{"formula": "cinnabar-phase cadmium telluride", "case": "+1% uniaxial strain along [1-100]", "xc": "DD-RSH-CAM", "calculated direct band gap [eV]": 0.987, "observed": "unstrained CdTe (F-43m): band gap 1.5 eV (bulk)"}
{"formula": "Al3 Os4 Si1", "sg": "#123", "xc": "r2SCAN meta-GGA", "second-order elastic constant C33 [GPa]": 423.3, "second-order elastic constant C44 [GPa]": 147.9, "Voigt-Reuss-Hill Poisson ratio ν_VRH": 0.280, "polycrystalline longitudinal sound velocity [km s⁻¹]": 5.764, "transverse wave speed c_T in a polycrystalline solid [km s⁻¹]": 3.185, "elastic Debye temperature θ_D [K]": 446.7}